Simulation summary

crystal, system, method, remark, "E_onset (O K-edge, σ = 0.25 Mb) [eV]", absorption-weighted mean photon energy ⟨E⟩ at the O K edge from 528 to 548 eV [eV], energy position E_max of the only O K-edge XAS maximum [eV]
low-density a-InGaZnO₄ (ρ = 4.75 g/cm³), "O atom (neighbours Ga at 1.83 Å (which has 4 O), Ga at 1.84 Å (4 O), Zn at 1.99 Å (4 O)), pristine structure from quench run 1, 1 eV line broadening, absolute energy scale set by the measured peak of ZnO", r2SCAN with half a core hole, such values missed their lab check; a learned potential made the glass, 532.68, 539.18, 536.7